Task: estimate the DFT-r2SCAN result for orthorhombic MgNiSi (Pnma).
Answer: net spin moment 0.00 μB per atom

Task: estimate the DFT-r2SCAN result for monoclinic Be₄N₄Ti (P2/c).
Answer: calculated band gap Eg 1.58 eV

Q: What does DFT-r2SCAN give for Ti3AlGeSi4 (Cmcm)?
A: The net spin moment is 0.00 μB per atom.

Task: estimate the r²SCAN+rVV10 result for rhombohedral Ag₃Cl₄ (R3̄m).
Answer: atomic volume 21.9 Å³/atom